1. freestanding (001)-oriented Hf₀.₅Zr₀.₅O₂ thin film 8 cation layers thick, cut from the ferroelectric orthorhombic Pca2_1 phase, polar axis: c, cation order: alternating Hf/Zr planes, in-plane lattice: relaxed, areas: as cut, adsorbates: none, face labels: by as-cut polarization: r2SCAN+rVV10 (remark: not checked against measurements; the film left that phase as it relaxed, and what it became depends on the search) surface excess energy per unit area relative to the parent crystal, averaged over both sides 1.641 J/m^2, energy with respect to the bulk monoclinic (P21/c) phase 378.0 meV per cation
2. a free-standing (001) film of 2 cation layers cut from polar orthorhombic (Pca21) HfO2, polar axis c, with 2 H2O taken up on each face per 26 Å² cell: LDA on r2SCAN+rVV10 geometries (remark: not checked against measurements; includes the effect of the field from its faces' net charge; it may have no barrier to the lower form; only metastable) slab energy in excess of the bulk crystal and free H₂O at 0 K, divided by the total area of both surfaces -0.470 J/m^2, formation energy relative to monoclinic P21/c bulk and gas-phase H₂O at 0 K -335.8 meV per cation
3. freestanding (011)-oriented ZrO₂ thin film 12 cation layers thick, cut from the ferroelectric orthorhombic Pca2_1 phase, bulk polarization along c, pristine surfaces: one-shot HSE06 on r2SCAN+rVV10 orbitals and geometries (remark: not checked against measurements; includes the effect of the field from its faces' net charge; it may have no barrier to the lower form; only metastable) surface excess energy per unit area relative to the parent crystal, averaged over both sides 1.777 J/m^2, energy with respect to the bulk monoclinic (P21/c) phase 412.1 meV per cation
4. free-standing wurtzite (P6_3mc) GaN(0001) slab with 6 cation layers, 2×2 in-plane supercell, A = 35 Å², 2 NH₂⁻ added to the positive termination and an equal number of H⁺ to the negative one: PBEsol on r2SCAN+rVV10 geometries (remark: not checked against measurements; unsure, as the film's gap is nearly or fully closed in r2SCAN+rVV10; includes the effect of the field from its faces' net charge) slab energy in excess of the bulk crystal and free NH₃ at 0 K, divided by the total area of both surfaces 1.134 J/m^2, excess energy over bulk wurtzite (space group P63mc) and isolated NH₃ at 0 K 207.3 meV per cation, ΔE per surface charge pair added by NH₃ uptake, vs. the bare slab (negative if favorable) -4.276 eV